Simulation summary

According to r²SCAN+rVV10, an In atom (in C2H6In; bonded to 2 C, and to N and Ti of the surface) of the adsorbed product of the step InMe3 → InMe2* + Me* on bare TiN(100) (coverage 0.86 per nm²) (remark: the product may have lower forms) has a shortest bond length In-C of 2.25 Å, a longest bond length In-C of 2.26 Å, a bond length In-N (to the surface) of 2.45 Å, a bond length In-Ti (to the surface) of 2.79 Å and a height above the adsorbate-free surface's top heavy atom of 2.3 Å.